DFT results

Q: What does PET-OMAD-S (machine-learned potential) give for TaAu2Cu [P4mm]?
A: The formation energy per atom is -0.04 eV atom⁻¹.

Task: estimate the mBEEF result for Ru4RhAl5 [P4/mmm] (remark: doubtful: it includes the strain energy of another functional's geometry).
Answer: formation energy per atom -0.93 eV atom⁻¹

Q: What does DFT-r2SCAN give for Ba5Se2S2Te [Immm]?
A: The formation energy per atom is -2.32 eV atom⁻¹.

Task: estimate the SCAN+rVV10 result for SrCa5Ga4P8 [C2] (remark: doubtful: it includes the strain energy of another functional's geometry).
Answer: formation energy per atom -0.99 eV atom⁻¹

Q: What does DFT (LDA) give for Ti2VMoC4 [R3m] (remark: doubtful: it includes the strain energy of another functional's geometry)?
A: The formation energy per atom is -0.59 eV atom⁻¹.

Q: What does DFT-r2SCAN give for Hf3Fe2Cu [P4/mmm]?
A: The formation energy per atom is -0.11 eV atom⁻¹.

Q: What does DFT-PBEsol give for Mg4Hf2Ti2P3N5 [P1]?
A: The formation energy per atom is -1.03 eV atom⁻¹.

Task: estimate the DFT-PBEsol result for CoPtNi2Si5 [P3m1].
Answer: formation energy per atom -0.46 eV atom⁻¹